Cr3Si-type Nb3Si, under biaxial strain of -1.5% in the (001) plane; OFR2 (remark: doubtful); E_strain: 7.763 meV/atom
V8Au (I4/mmm), uniaxial strain ∥ [001]: +2%, transverse dimensions constant; DFT (r2SCAN) (remark: doubtful); E_strain: 4.529 meV/atom
Pt5Ag3 (Amm2), under biaxial strain of +0.5% in the (001) plane; EAM (force field); E_strain: 0.652 meV/atom; mean in-plane stress σ_∥ (positive = tensile): 1.391 GPa
TaV2Ge2 (P4/mbm), under uniaxial strain of +2% in the [100] direction; MACE-MPA-0 (machine-learned potential); E_strain: 4.228 meV/atom; uniaxial stress (+ tensile, − compressive): 4.450 GPa
MnFe3Co3 (Fmm2), under uniaxial strain of -1.2% in the [010] direction; MEAM (force field); E_strain: 0.916 meV/atom; uniaxial stress (+ tensile, − compressive): -2.083 GPa
beta-MoSi2, under uniaxial strain of -1.5% in the [11-20] direction; PET-MAD-S 1.6 (machine-learned potential); E_strain: 3.048 meV/atom; uniaxial stress (+ tensile, − compressive): -5.100 GPa
Zr3AlO (Cmcm), under biaxial strain of +0.5% in the (001) plane; SevenNet-l3i5 (machine-learned potential); E_strain: 0.617 meV/atom; mean in-plane stress σ_∥ (positive = tensile): 1.112 GPa
Ge4Si7C (P3m1), under biaxial strain of -0.75% in the (0001) plane; DFT-LDA; E_strain: 1.398 meV/atom; mean in-plane stress σ_∥ (positive = tensile): -1.583 GPa
Sr2CaMgCl8 (Cmmm), under biaxial strain of +2% in the (100) plane; DFT (PBEsol); E_strain: 4.081 meV/atom; mean in-plane stress σ_∥ (positive = tensile): 1.320 GPa
HgZn4S2Te3 (R3m), -1% biaxial strain in the (0001) plane; BEEF-vdW; E_strain: 1.597 meV/atom; mean in-plane stress σ_∥ (positive = tensile): -0.812 GPa
Au5Sn (R32), +1.5% shear strain between [0001] and [1-100]; DFT (r2SCAN) (remark: doubtful); E_strain: 0.354 meV/atom
MgLa2CrO6 (R-3), +0.8% biaxial strain in the (0001) plane; MACE-MPA-0 (machine-learned potential); E_strain: 1.550 meV/atom; mean in-plane stress σ_∥ (positive = tensile): 2.536 GPa